{"formula": "slab of AlN(0001) passivated with OH on ¾ of its uppermost Al atoms and H2O on the remaining ¼, at an added HCl coverage of 2.0 per nm²", "case": "surface unit cell of 1.00 nm²", "xc": "r2SCAN+rVV10", "remark": "a rebuilt layer, which a real surface needn't reach; the polar slab has an unscreened field; the starting surface has a lower form", "average Bader charge before modification on lifted surface Al bonded to 1 added Cl [e]": 2.52, "mean Bader charge on the modified surface, lifted Al bonded to 1 added Cl [e]": 2.56}
{"formula": "the aqueous cleavage of the Ga-O bond of GaF2(H2O)-OGa(OH)2(H2O) (a cluster model of Ga2O3) by H3PO4", "case": "3 further explicit waters, etchant at 1 mol/L, a path on which the metal first binds the new group", "xc": "ωB97M-V/SMD//B3LYP-D4", "remark": "this method missed its lab check; the metal has fewer neighbors than in many solids, so may react far more easily than its film; the metal may hold too few waters; ωB97M-V's barriers on metals are below measured ones; forms with a further bridge, which can be much lower, were left out", "gas-phase electronic energy component of the Gibbs free energy of activation at 25 °C [kJ mol⁻¹]": 34.8, "continuum solvation correction ΔΔG_solv to the free-energy barrier at 25 °C [kJ mol⁻¹]": -5.1, "ZPE contribution to ΔG‡ at 25 °C [kJ mol⁻¹]": -1.9, "thermal correction to ΔH‡ at 25 °C (ZPE not included) [kJ mol⁻¹]": -3.4}
{"formula": "Ru", "sg": "P63/mmc", "case": "Mn-Mn pair (Mn on Ru's site), 96-site supercell, 2.71 Å apart, on lattice sites 2.71 Å apart, sharing 4 host neighbours, antiparallel moments", "xc": "r2SCAN meta-GGA", "remark": "the functionals find different magnetic states; this functional magnetizes the host in some of these cells, perhaps spuriously", "magnetic moment on the Mn atom [μB]": 3.25}
{"formula": "BiSbTe3", "sg": "P2/m, #10", "case": "Ti_Sb defect, chemically ordered alloy", "xc": "DD-RSH-CAM", "remark": "an unsure finite-size correction; spin-orbit coupling matters here, and is left out; less sure for a partly filled d or f shell; a charge may not be stable; this method missed its lab check", "(-1/0) level relative to the valence band maximum [eV]": 0.45, "(-1/0) level's depth below the conduction band minimum [eV]": 0.02}